DFT results

formula & case & theory & remark & result \\
\hline
otherwise H-covered Si(001)-2×1 & reaction NH3(g) → NH2* + H* (dissociative adsorption) at neighbouring atoms of two dimers in one row (bare Si and bare Si), 2.36 nm² cell & RPBE//r2SCAN+rVV10 & r2SCAN+rVV10 missed its lab check on barriers & Ea from the adsorbed state 0.42 eV; ETS relative to separated reactants -0.59 eV; barrier for the reverse reaction 1.49 eV \\
amorphous SiO₂ surface bearing 4.1 OH per square nanometer & etch step (*O)3Si(OH) + H2O(g) + H2O(g) → (*O)2Si(OH)2 + *OH + H2O(g) (H2O breaking the Si-O back bond, with a second H2O as the proton's relay), scission of the 1.64 Å bond at the Si with starting Si-O bonds of 1.60, 1.63, 1.64 and 1.64 Å, in-plane cell area 1.45 nm² & rev-vdW-DF2//r2SCAN+rVV10 & r2SCAN+rVV10 missed its lab check on barriers; a higher saddle may lie on the way; one patch of a glass that a learned potential made; one site of one small amorphous model; the surface is metastable, as it has a lower form & Ea (from the adsorbed state) 1.40 eV; TS energy relative to isolated reactants 0.06 eV; E(TS) − E(adsorbed products) 0.88 eV \\